Task: estimate the LAK on r2SCAN geometries result for an O atom (neighbours Zn at 1.86 Å (which has 3 O), Ga at 1.88 Å (3 O), Zn at 1.93 Å (4 O); 2.49 Å from the defect) at an O vacancy (charge +1; the missing O was bonded to 1 Ga and 2 Zn; nearest metals Ga at 1.6 Å, Zn at 2.0 Å, Zn at 2.4 Å, Ga at 2.7 Å and Ga at 2.7 Å) in amorphous InGaZnO4 (cooled at 270 K/ps) (remark: not checked against measurements; a learned potential made the glass; this form is never the stable one in HSE06).
Answer: ¹⁷O Fermi contact term -80.0 MHz, ¹⁷O HFC tensor principal value of least magnitude -68.0 MHz, principal value of A(¹⁷O) with the second-largest magnitude -68.0 MHz and largest-magnitude principal value of the ¹⁷O hyperfine tensor -104 MHz